Calculated properties

| Crystal | Space group | System | Functional | DOS near EF (about ±0.2 eV) [states/eV per atom] | ΔE vs. the undeformed cell [meV per atom] | avg. in-plane stress (+ = tension) [GPa] |
|---|---|---|---|---|---|---|
| Zr3S3Se2Te | No. 156 | (0001) in-plane biaxial strain of -1.6% | LDA | 0.217 | 5.747 | -2.450 |